## Mg3TaN4 (I4/mmm)
r2SCAN meta-GGA results
density: 6.24 g/cm³
energy above competing phases: 161 meV/atom
cohesive energy: 5.05 eV/atom
states at Fermi level: 0.44 per eV per atom

## RuSn (P213)
r2SCAN meta-GGA results
density: 10.65 g/cm³
energy above competing phases: 89 meV/atom
cohesive energy: 4.81 eV/atom

## orthorhombic SrTeO4 (strontium tellurate) (Pbcn, No. 60)
r2SCAN meta-GGA results
density: 5.02 g/cm³
energy above competing phases: -112 meV/atom
cohesive energy: 4.53 eV/atom

## KHf5Ta2N8 (P-6m2)
r2SCAN meta-GGA results
density: 12.11 g/cm³
cohesive energy: 7.02 eV/atom
states at Fermi level: 0.204 per eV per atom

## trigonal Al5La3SiO14 (P3, No. 143)
r2SCAN meta-GGA results
density: 4.76 g/cm³
energy above competing phases: 29 meV/atom
cohesive energy: 6.68 eV/atom

## NaAlTeS (C2/c)
r2SCAN+rVV10 results
density: 3.16 g/cm³
energy above competing phases: 40 meV/atom
cohesive energy: 3.69 eV/atom

## rhombohedral CuDyS2 (R-3m, No. 166)
r2SCAN meta-GGA results
density: 4.76 g/cm³
energy above competing phases: 99 meV/atom

## orthorhombic PtCu2AgO4 (Pnnm, No. 58)
r2SCAN meta-GGA results
density: 8.39 g/cm³
energy above competing phases: 47 meV/atom
cohesive energy: 4.04 eV/atom
states at Fermi level: 0.14 per eV per atom

## orthorhombic ZnCaS2 (Pna2_1, No. 33)
r2SCAN meta-GGA results
density: 3.32 g/cm³
energy above competing phases: 142 meV/atom
cohesive energy: 3.95 eV/atom

## hexagonal CdTa4C2 (P6_3/mmc, No. 194)
r2SCAN meta-GGA results
density: 13.81 g/cm³
cohesive energy: 7.38 eV/atom
states at Fermi level: 0.294 per eV per atom

## triclinic Bi4La2O9 (P-1, No. 2)
r2SCAN meta-GGA results
density: 7.89 g/cm³
cohesive energy: 4.94 eV/atom

## orthorhombic Fe2GeB2 (Cmmm, No. 65)
r2SCAN meta-GGA results
density: 7.32 g/cm³
energy above competing phases: 292 meV/atom
cohesive energy: 5.03 eV/atom
states at Fermi level: 0.25 per eV per atom

## trigonal MoTiMgO6 (P3, No. 143)
r2SCAN meta-GGA results
density: 4.42 g/cm³
cohesive energy: 5.92 eV/atom

## orthorhombic Ga11Bi12BO48 (Cmm2, No. 35), non-spin-polarized
HSE06 hybrid DFT results
density: 8.13 g/cm³

## tetragonal Pd2AgBa4O6Br2 (I4/mmm, No. 139)
r2SCAN+rVV10 results
density: 6.66 g/cm³
energy above competing phases: 81 meV/atom
cohesive energy: 4.67 eV/atom
states at Fermi level: 0.19 per eV per atom

## hexagonal Nb2TiB6 (P6/mmm, No. 191)
r2SCAN meta-GGA results
density: 6.13 g/cm³
energy above competing phases: 1 meV/atom
states at Fermi level: 0.26 per eV per atom

## tetragonal SnBa3S5 (I4/mcm, No. 140)
r2SCAN meta-GGA results
density: 4.41 g/cm³
energy above competing phases: 28 meV/atom
cohesive energy: 4.50 eV/atom

## tetragonal Cd2NiTi5 (P4mm, No. 99)
r2SCAN meta-GGA results
density: 6.38 g/cm³
energy above competing phases: 36 meV/atom
cohesive energy: 3.90 eV/atom
states at Fermi level: 0.65 per eV per atom

## cubic Bi5Y3O12 (I2_13, No. 199)
r2SCAN+U results
density: 7.56 g/cm³
energy above competing phases: 81 meV/atom

## CdZnGa3As3Se2 (Cm)
r2SCAN+rVV10 results
density: 5.43 g/cm³
cohesive energy: 3.22 eV/atom

## RhAuAl3 (P3m1)
r2SCAN meta-GGA results
density: 7.83 g/cm³
energy above competing phases: 14 meV/atom
cohesive energy: 4.67 eV/atom
states at Fermi level: 0.18 per eV per atom

## tetragonal GaSbO4 (gallium antimonate) (I4_1md, No. 109)
r2SCAN meta-GGA results
density: 6.58 g/cm³
energy above competing phases: -102 meV/atom
cohesive energy: 4.59 eV/atom
experiment: GaSbO4 (tetragonal, P42/mnm): density = 6.57 g/cm³ (powder, from lattice parameters, X-ray density)

## monoclinic Rb2TeO4 (rubidium tellurate) (C2/m, No. 12)
r2SCAN meta-GGA results
density: 4.11 g/cm³
energy above competing phases: -38 meV/atom
cohesive energy: 3.68 eV/atom

## monoclinic RhGeTe (P2_1/c, No. 14)
r2SCAN+rVV10 results
density: 8.44 g/cm³
energy above competing phases: -56 meV/atom
cohesive energy: 4.66 eV/atom